r2SCAN shifted to the HSE06 gap gives YSc2N3 (space group P-3m1) a calculated absorption onset relative to the band gap of 0.86 eV, a direct absorption onset at α = 10 μm⁻¹ of 1.90 eV, a direct contribution to the absorption coefficient at 589 nm of 16 per μm and an ideal solar conversion efficiency of a 0.5 micron thick PV cell without phonon-assisted absorption of 11.2 %.
r2SCAN shifted to the HSE06 gap gives arsenopyrite iron sulfarsenide a calculated absorption onset relative to the band gap of 0.37 eV, a direct absorption onset at α = 10 μm⁻¹ of 1.75 eV, a direct contribution to the absorption coefficient at 589 nm of 16 per μm and an ideal solar conversion efficiency of a 0.5 micron thick PV cell without phonon-assisted absorption of 21.6 %.
r2SCAN shifted to the HSE06 gap predicts that YCuSe$_{2}$ (space group Pnma) has a calculated absorption onset relative to the band gap of 0.33 eV, a direct absorption onset at α = 10 μm⁻¹ of 2.87 eV, a direct contribution to the absorption coefficient at 589 nm of 0.00 per μm and an ideal solar conversion efficiency of a 0.5 micron thick PV cell without phonon-assisted absorption of 10.3 %.
r2SCAN+rVV10 shifted to the HSE06 gap gives In2PoS4 (space group I4/m) a calculated absorption onset relative to the band gap of 0.45 eV, a direct absorption onset at α = 10 μm⁻¹ of 3.16 eV, a direct contribution to the absorption coefficient at 589 nm of 0.00 per μm and an ideal solar conversion efficiency of a 0.5 micron thick PV cell without phonon-assisted absorption of 7.7 %.
r2SCAN shifted to the HSE06 gap predicts that PbDyCuSe$_{3}$ (space group Pnma) (remark: 4f levels left out) has a calculated absorption onset relative to the band gap of 0.12 eV, a direct absorption onset at α = 10 μm⁻¹ of 2.69 eV, a direct contribution to the absorption coefficient at 589 nm of 0.00 per μm and an ideal solar conversion efficiency of a 0.5 micron thick PV cell without phonon-assisted absorption of 17.0 %.
r2SCAN+rVV10 shifted to the HSE06 gap gives CsEr$_{3}$Se$_{5}$ (space group Pnma) (remark: 4f levels left out) a calculated absorption onset relative to the band gap of 0.62 eV, a direct absorption onset at α = 10 μm⁻¹ of 3.34 eV, a direct contribution to the absorption coefficient at 589 nm of 0.00 per μm and an ideal solar conversion efficiency of a 0.5 micron thick PV cell without phonon-assisted absorption of 5.2 %.
r2SCAN shifted to the HSE06 gap predicts that CoPa2S6 (space group P21/c) has a calculated absorption onset relative to the band gap of 0.17 eV, a direct absorption onset at α = 10 μm⁻¹ of 1.43 eV, a direct contribution to the absorption coefficient at 589 nm of 39 per μm and an ideal solar conversion efficiency of a 0.5 micron thick PV cell without phonon-assisted absorption of 27.0 %.
r2SCAN+rVV10 shifted to the HSE06 gap predicts that C$_{17}$H$_{13}$N$_{3}$OS (space group P2$_{1}$/m) has a calculated absorption onset relative to the band gap of 0.12 eV, a direct absorption onset at α = 10 μm⁻¹ of 2.96 eV, a direct contribution to the absorption coefficient at 589 nm of 0.00 per μm and an ideal solar conversion efficiency of a 0.5 micron thick PV cell without phonon-assisted absorption of 8.3 %.
r2SCAN+rVV10 shifted to the HSE06 gap gives Cs2RbHg2Br7 (space group I4/mmm) a calculated absorption onset relative to the band gap of 1.05 eV, a direct absorption onset at α = 10 μm⁻¹ of 3.53 eV, a direct contribution to the absorption coefficient at 589 nm of 6.2 per μm and an ideal solar conversion efficiency of a 0.5 micron thick PV cell without phonon-assisted absorption of 8.0 %.
r2SCAN+U+rVV10 shifted to the HSE06 gap predicts that NiMn$_{2}$I$_{6}$ (space group C2/m) has a calculated absorption onset relative to the band gap of 0.31 eV, a direct absorption onset at α = 10 μm⁻¹ of 3.26 eV, a direct contribution to the absorption coefficient at 589 nm of 0.00 per μm and an ideal solar conversion efficiency of a 0.5 micron thick PV cell without phonon-assisted absorption of 10.5 %.
r2SCAN+rVV10 shifted to the HSE06 gap predicts that Tl2Zr2SnSe6 (space group C2/m) has a calculated absorption onset relative to the band gap of 0.36 eV, a direct absorption onset at α = 10 μm⁻¹ of 1.96 eV, a direct contribution to the absorption coefficient at 589 nm of 17 per μm and an ideal solar conversion efficiency of a 0.5 micron thick PV cell without phonon-assisted absorption of 20.1 %.
r2SCAN shifted to the HSE06 gap + SOC predicts that CaBi2S4 (space group Cmcm) has a calculated absorption onset relative to the band gap of 0.15 eV, a direct absorption onset at α = 10 μm⁻¹ of 1.78 eV, a direct contribution to the absorption coefficient at 589 nm of 20 per μm and an ideal solar conversion efficiency of a 0.5 micron thick PV cell without phonon-assisted absorption of 23.7 %.
r2SCAN+rVV10 shifted to the HSE06 gap gives LaMnInSe$_{3}$ (space group Pnma) a calculated absorption onset relative to the band gap of 0.26 eV, a direct absorption onset at α = 10 μm⁻¹ of 2.31 eV, a direct contribution to the absorption coefficient at 589 nm of 1.1 per μm and an ideal solar conversion efficiency of a 0.5 micron thick PV cell without phonon-assisted absorption of 18.0 %.
r2SCAN shifted to the HSE06 gap predicts that NaCeAgS3 (space group P21/m) has a calculated absorption onset relative to the band gap of 0.12 eV, a direct absorption onset at α = 10 μm⁻¹ of 2.00 eV, a direct contribution to the absorption coefficient at 589 nm of 17 per μm and an ideal solar conversion efficiency of a 0.5 micron thick PV cell without phonon-assisted absorption of 24.7 %.
r2SCAN+U+rVV10 shifted to the HSE06 gap predicts that MnIn$_{2}$Cl$_{4}$ (space group Pbam) has a calculated absorption onset relative to the band gap of 0.41 eV, a direct absorption onset at α = 10 μm⁻¹ of 3.63 eV, a direct contribution to the absorption coefficient at 589 nm of 0.055 per μm and an ideal solar conversion efficiency of a 0.5 micron thick PV cell without phonon-assisted absorption of 13.3 %.
r2SCAN+rVV10 shifted to the HSE06 gap predicts that ordered GeTe$_{0.75}$S$_{0.25}$ (space group P2/c) has a calculated absorption onset relative to the band gap of 0.13 eV, a direct absorption onset at α = 10 μm⁻¹ of 1.04 eV, a direct contribution to the absorption coefficient at 589 nm of 120 per μm and an ideal solar conversion efficiency of a 0.5 micron thick PV cell without phonon-assisted absorption of 20.2 %.
r2SCAN+rVV10 shifted to the HSE06 gap predicts that ordered Bi$_{2}$Te$_{1.5}$S$_{1.5}$ (space group R3m) has a calculated absorption onset relative to the band gap of 0.07 eV, a direct absorption onset at α = 10 μm⁻¹ of 1.73 eV, a direct contribution to the absorption coefficient at 589 nm of 34 per μm and an ideal solar conversion efficiency of a 0.5 micron thick PV cell without phonon-assisted absorption of 21.2 %.
r2SCAN shifted to the HSE06 gap predicts that K$_{2}$AuO$_{2}$ (space group I4/mmm) has a calculated absorption onset relative to the band gap of 0.25 eV, a direct absorption onset at α = 10 μm⁻¹ of 1.73 eV and an ideal solar conversion efficiency of a 0.5 micron thick PV cell without phonon-assisted absorption of 10.0 %.
r2SCAN shifted to the HSE06 gap + SOC gives Bi$_{2}$SeSI$_{2}$ (space group Pm) a calculated absorption onset relative to the band gap of 0.23 eV, a direct absorption onset at α = 10 μm⁻¹ of 1.74 eV, a direct contribution to the absorption coefficient at 589 nm of 19 per μm and an ideal solar conversion efficiency of a 0.5 micron thick PV cell without phonon-assisted absorption of 26.4 %.
r2SCAN shifted to the HSE06 gap predicts that AgPd(SO$_{4}$)$_{2}$ (space group C2/m) has a calculated absorption onset relative to the band gap of 0.08 eV, a direct absorption onset at α = 10 μm⁻¹ of 1.31 eV, a direct contribution to the absorption coefficient at 589 nm of 41 per μm and an ideal solar conversion efficiency of a 0.5 micron thick PV cell without phonon-assisted absorption of 30.6 %.
r2SCAN+rVV10 shifted to the HSE06 gap predicts that Rb$_{3}$NaU$_{3}$Se$_{8}$ (space group C2/m) has a calculated absorption onset relative to the band gap of 0.16 eV, a direct absorption onset at α = 10 μm⁻¹ of 2.42 eV, a direct contribution to the absorption coefficient at 589 nm of 0.00 per μm and an ideal solar conversion efficiency of a 0.5 micron thick PV cell without phonon-assisted absorption of 13.4 %.
r2SCAN+U shifted to the HSE06 gap predicts that CuMn$_{4}$O$_{8}$ (space group C2/m) has a calculated absorption onset relative to the band gap of 0.48 eV, a direct absorption onset at α = 10 μm⁻¹ of 3.35 eV, a direct contribution to the absorption coefficient at 589 nm of 0.00 per μm and an ideal solar conversion efficiency of a 0.5 micron thick PV cell without phonon-assisted absorption of 5.4 %.
r2SCAN+U shifted to the HSE06 gap predicts that Fe$_{13}$O$_{15}$ (space group P-1) has a calculated absorption onset relative to the band gap of 0.07 eV, a direct absorption onset at α = 10 μm⁻¹ of 2.08 eV and an ideal solar conversion efficiency of a 0.5 micron thick PV cell without phonon-assisted absorption of 19.5 %.
r2SCAN+U shifted to the HSE06 gap predicts that Sr$_{3}$CaMnTi$_{3}$O$_{12}$ (space group Pma2) has a calculated absorption onset relative to the band gap of 0.36 eV, a direct absorption onset at α = 10 μm⁻¹ of 3.77 eV, a direct contribution to the absorption coefficient at 589 nm of 0.00 per μm and an ideal solar conversion efficiency of a 0.5 micron thick PV cell without phonon-assisted absorption of 6.2 %.